Simulation summary

DFT (r2SCAN) run on Cu₂₆Rh (Fm3̄m) finished: bulk modulus = 167 GPa
DFT (r2SCAN) run on OS₁₅Zn₁₆ (I4̄3m) finished: bulk modulus = 81 GPa